{"formula": "L12 ScGa3", "sg": "Pm-3m", "case": "-0.75% biaxial strain in the (111) plane", "xc": "PET-OMAD-S (machine-learned potential)", "remark": "without LO-TO splitting", "ω_max(Γ) [1/cm]": 253}